Simulation summary

Compound & Space group & Case & measured & Theory & Result \\
\hline
rhombohedral Ca3 Ge2 O4 Te3 & R3m & - & - & r2SCAN+rVV10 & theoretical density 4.78 g/cm^3; energy above the lowest-energy combination of other phases 52 meV per atom; cohesive energy (E$_{coh}$) 4.75 eV per atom \\
LaAgSn & P63mc & - & - & r2SCAN & theoretical density 7.55 g/cm^3; energy above the lowest-energy combination of other phases -62 meV per atom; cohesive energy (E$_{coh}$) 4.08 eV per atom; N(E$_{F}$) 0.08 per eV per atom \\
tetragonal RbAlF$_{4}$ (rubidium tetrafluoroaluminate) & P4/mmm & - & - & r2SCAN & theoretical density 3.73 g/cm^3; energy above the lowest-energy combination of other phases -16 meV per atom; cohesive energy (E$_{coh}$) 4.96 eV per atom \\
tetragonal As2 La1 Pd2 & P4/nmm & - & - & r2SCAN & theoretical density 8.45 g/cm^3; energy above the lowest-energy combination of other phases -11 meV per atom; cohesive energy (E$_{coh}$) 4.59 eV per atom; N(E$_{F}$) 0.32 per eV per atom \\
hexagonal B1 Rh3 & P6$_{3}$22 & - & - & r2SCAN & theoretical density 10.61 g/cm^3; energy above the lowest-energy combination of other phases 127 meV per atom; cohesive energy (E$_{coh}$) 5.73 eV per atom; N(E$_{F}$) 1.23 per eV per atom \\
hübnerite (manganese tungstate) & - & - & density = 7.1 g/cm³ (huebnerite) & r2SCAN & theoretical density 7.33 g/cm^3; energy above the lowest-energy combination of other phases -90 meV per atom; cohesive energy (E$_{coh}$) 6.06 eV per atom \\
orthorhombic Al1 Cu1 Pt2 & Cmmm & - & - & r2SCAN & theoretical density 14.46 g/cm^3; energy above the lowest-energy combination of other phases 50 meV per atom; cohesive energy (E$_{coh}$) 5.42 eV per atom; N(E$_{F}$) 0.29 per eV per atom \\
monoclinic BaB$_{2}$O$_{4}$ (BBO) & P2$_{1}$/c & - & BaB2O4 (β, R3c): density = 3.85 g/cm³ (298 K) & r2SCAN & theoretical density 4.72 g/cm^3; energy above the lowest-energy combination of other phases 5 meV per atom; cohesive energy (E$_{coh}$) 6.57 eV per atom \\
Ta4Ni2C & Fd-3m & - & - & r2SCAN & theoretical density 14.47 g/cm^3; energy above the lowest-energy combination of other phases -4 meV per atom; cohesive energy (E$_{coh}$) 7.43 eV per atom; N(E$_{F}$) 0.88 per eV per atom \\
CdV2O5Cl2 & C2/m & - & - & r2SCAN+rVV10 & theoretical density 3.61 g/cm^3; cohesive energy (E$_{coh}$) 4.94 eV per atom \\
BiMnO3 & C2/c & - & BiMnO3 (perovskite): density = 8.43 g/cm³ (from unit-cell volume) & r2SCAN & theoretical density 8.50 g/cm^3; energy above the lowest-energy combination of other phases 34 meV per atom; cohesive energy (E$_{coh}$) 4.48 eV per atom; N(E$_{F}$) 0.04 per eV per atom \\
CaNi2Bi2 & P4/nmm & - & - & r2SCAN & theoretical density 8.78 g/cm^3; energy above the lowest-energy combination of other phases 130 meV per atom; cohesive energy (E$_{coh}$) 3.44 eV per atom; N(E$_{F}$) 0.54 per eV per atom \\
orthorhombic Er4 F2 Ir2 Po2 Y3 & Imm2 & - & - & r2SCAN & theoretical density 9.61 g/cm^3; N(E$_{F}$) 0.461 per eV per atom \\
rhombohedral As1 Os1 Pa2 & R$\bar{3}$m & - & - & r2SCAN & theoretical density 12.78 g/cm^3; cohesive energy (E$_{coh}$) 6.69 eV per atom; N(E$_{F}$) 1.277 per eV per atom \\
monoclinic F2 I2 Si1 & P2$_{1}$/m & - & - & r2SCAN+D4 & theoretical density 3.14 g/cm^3; energy above the lowest-energy combination of other phases 58 meV per atom \\
tetragonal Cl2 F2 Tc1 & I$\bar{4}$2m & - & - & r2SCAN & theoretical density 3.55 g/cm^3; cohesive energy (E$_{coh}$) 3.78 eV per atom \\
TaOsBe & P-62m & - & - & r2SCAN & theoretical density 16.15 g/cm^3; cohesive energy (E$_{coh}$) 7.20 eV per atom; N(E$_{F}$) 0.167 per eV per atom \\
orthorhombic F5 Pb2 Tl1 & Cmcm & - & - & r2SCAN & theoretical density 8.07 g/cm^3; energy above the lowest-energy combination of other phases 40 meV per atom; cohesive energy (E$_{coh}$) 3.86 eV per atom \\
monoclinic B3 Ca1 Ge1 & P2/m & - & - & PBE & theoretical density 3.56 g/cm^3; cohesive energy (E$_{coh}$) 5.26 eV per atom; N(E$_{F}$) 0.13 per eV per atom \\
orthorhombic Cu2 Si1 Te4 Zn1 & Pmn2$_{1}$ & NM calculation & Cu2 Si1 Te4 Zn1 (stannite, I-42m): density = 5.77 g/cm³ (300 K, X-ray) & r2SCAN & theoretical density 5.71 g/cm^3; cohesive energy (E$_{coh}$) 3.10 eV per atom \\
orthorhombic Mg$_{2}$CoH$_{5}$ (magnesium cobalt hydride) & Cmcm & - & Mg2CoH5 (P4/nmm): density = 2.882 g/cm³ & r2SCAN & theoretical density 2.93 g/cm^3; cohesive energy (E$_{coh}$) 2.77 eV per atom \\
hexagonal B2 Co3 Ta1 & P6/mmm & - & - & r2SCAN & theoretical density 10.88 g/cm^3; cohesive energy (E$_{coh}$) 6.08 eV per atom; N(E$_{F}$) 0.44 per eV per atom \\
tetragonal B1 Ce1 N1 Ni1 & P4/nmm & - & - & r2SCAN & theoretical density 7.68 g/cm^3; energy above the lowest-energy combination of other phases -16 meV per atom; cohesive energy (E$_{coh}$) 6.01 eV per atom; N(E$_{F}$) 0.54 per eV per atom \\
rhombohedral As$_{2}$O$_{3}$ (arsenic trioxide) & R3m & - & As2O3 (amorphous): density = 3738 kg/m³ (298 K); As2O3 (arsenolite, Fd-3m): cohesive energy = 4.1007 eV per atom (0 K) & r2SCAN+rVV10 & theoretical density 3.68 g/cm^3; energy above the lowest-energy combination of other phases 80 meV per atom; cohesive energy (E$_{coh}$) 4.15 eV per atom \\
orthorhombic Co1 K2 S2 & Ibam & - & - & r2SCAN+rVV10 & theoretical density 2.67 g/cm^3; energy above the lowest-energy combination of other phases -35 meV per atom; cohesive energy (E$_{coh}$) 3.65 eV per atom \\
orthorhombic Li$_{2}$CrO$_{4}$ (lithium chromate) & Cmcm & - & Li2CrO4 (phenacite structure, R-3): density = 2.426 g/cm³ & r2SCAN & theoretical density 2.89 g/cm^3; energy above the lowest-energy combination of other phases 26 meV per atom; cohesive energy (E$_{coh}$) 4.69 eV per atom \\
K2NiP2 & Cmcm & - & - & PBE & theoretical density 2.63 g/cm^3; cohesive energy (E$_{coh}$) 3.18 eV per atom \\
Ca3La2Ir3O12 & P-62m & - & - & PBE & theoretical density 7.41 g/cm^3; cohesive energy (E$_{coh}$) 5.80 eV per atom; N(E$_{F}$) 0.28 per eV per atom \\
monoclinic Mn1 O5 V2 & Cc & - & - & r2SCAN+U & theoretical density 4.68 g/cm^3; energy above the lowest-energy combination of other phases 52 meV per atom \\
orthorhombic Ba1 F4 Li2 & Ama2 & - & - & r2SCAN & theoretical density 4.61 g/cm^3; cohesive energy (E$_{coh}$) 4.78 eV per atom \\
monoclinic Cl4 Te3 Zr2 & Cm & - & - & r2SCAN+rVV10 & theoretical density 4.62 g/cm^3; energy above the lowest-energy combination of other phases 29 meV per atom; cohesive energy (E$_{coh}$) 4.29 eV per atom \\
orthorhombic As1 Ca1 O4 Rb1 & Cmcm & - & - & r2SCAN & theoretical density 3.98 g/cm^3; energy above the lowest-energy combination of other phases 26 meV per atom; cohesive energy (E$_{coh}$) 4.66 eV per atom \\